Computed values

Ti2RuPtGa2 in P-6m2
functional: SevenNet-l3i5 (machine-learned potential)
formation energy: -0.66 eV per atom